| Formula | Symmetry | System | experiment | Theory | Remark | Result |
|---|---|---|---|---|---|---|
| InGaS2 | P63mc | sheet, 3 layers | - | HSE06@PBE | - | computed electronic band gap 1.95 eV |
| GeK2MgS4 | C2 | (100) facet, thickness t = 3.5 Å | - | rMS-RPBEl | - | E_vac − E_CBM 2.72 eV |
| HfPdSi | P31m | neutral Pd-on-Si antisite (next to 3 Hf and 6 Pd), 27-atom cell, from the pure elements | - | WC | doubtful: it includes the strain energy of another functional's geometry | E_f 1.01 eV |
| CsRbCdPb | Ama2 | - | - | PET-OMat-S (machine-learned potential) | - | bulk modulus 9 GPa |
| trirutile Bi2MgO6 | - | (001) facet, thickness t = 4.9 Å | Bi2MgO6 (P42/mnm): band gap = 1.8 eV (approximate, n-type conducting) | evGW0@r2SCAN | - | computed electronic band gap 3.94 eV |
| Ni3Sb2As2 | P21/c | (010) surface, 12.7 Å film | - | BEEF-vdW | - | vacuum work function 4.87 eV |
| Cu3Si | P63/mmc | (0001) surface, 8.1 Å film | - | HSE06 hybrid DFT | - | N(E) within ~0.2 eV of EF 0.197 states/eV per atom |
| InAl4BAs6 | P3m1 | Zn substituting for In, 1 in 4 | - | DFT (PBEsol) | doubtful: it includes the strain energy of another functional's geometry | substitution energy -0.19 eV |
| GaIn2Mg5 | I4/mmm | - | - | r2SCAN meta-GGA | - | N(E) within ~0.2 eV of EF 0.377 states/eV per atom |
| Al2InN5Sc2 | Imm2 | - | - | HSE06 hybrid DFT | - | volume per atom 10.4 Å³ per atom |
| MoPd5 | P-62m | (10-10) surface, 12.4 Å film | - | PET-OMAD-S (machine-learned potential) | - | specific surface energy 1.94 J m-2 |
| Sb2Se3 | P21/m | (010) surface, 6.0 Å film | - | DFT (PBEsol) | - | specific surface energy 0.44 J m-2 |
| AsSnTe3 | - | nanosheet | - | r2SCAN meta-GGA | - | N(E) within ~0.4 eV of EF 0.410 states/eV per atom |
| Y5Ir4In | P4/mmm | (110) surface, 7.1 Å film | - | r2SCAN+SOC | - | vacuum work function 3.59 eV |
| Co3Ni3Si6Zr | Cmm2 | - | - | LAK | doubtful: it includes the strain energy of another functional's geometry | mixing enthalpy with respect to P6/mmm ZrCo6Si6 and P6/mmm ZrNi6Si6 -5.629 meV/atom |
| CrRu2Co | P4/mmm | neutral Ru-on-Co antisite, 32-atom cell | - | MVS | doubtful | N(E) within ~0.4 eV of EF 1.045 states/eV per atom; spin polarisation of the electronic states near the Fermi level -20.19 %; net μ_spin per cell 5.276 μ_B; maximum local spin moment 2.922 μ_B |
| Ba2LuO6W | Fm-3m | Sr incorporated on the Lu sublattice (Sr_Lu), 1/4 substitution | - | HSE06 hybrid DFT | - | N(E) within ~0.4 eV of EF 0.208 states/eV per atom |
| Cd4HgSeTe4 | Imm2 | (100) facet, thickness t = 9.1 Å | - | HSE12 | - | computed direct gap Eg,dir 2.208 eV |
| GeS | R3m | - | GeS (orthorhombic, Pnma): formation enthalpy = -69 kJ/mol | DFT (PBEsol) | - | formation energy -0.28 eV/atom |
| In2Te | Cmcm | (100) surface, 6.5 Å film | - | SCAN+rVV10 | doubtful: it includes the strain energy of another functional's geometry | specific surface energy 0.35 J m-2 |
| CdFO2Sb | P21/m | - | - | rVV10 | - | average electron effective mass 1.14 m_0 |
| MgMo2Ni2Rh | I4mm | - | - | r2SCAN meta-GGA | - | theoretical density 8.859 g/cm^3; mean nearest-neighbour (NN) spacing 2.627 Å; lattice constant a 3.832 Å; unit-cell edge length c 22.29 Å; Rh–neighbour distance averaged over the 12 closest atoms 2.698 Å; Ni–neighbour distance averaged over the 12 closest atoms 2.675 Å |
| CrHfP | P-62m | (10-10) facet, thickness t = 17.0 Å | - | PBEsol+DMFT | - | computed electronic band gap 0.00 eV |
| CaPdAl6 | P4/mmm | In substituting for Pd, 1 in 4 | - | r2SCAN+SOC | doubtful: it includes the strain energy of another functional's geometry | substitution energy 2.91 eV |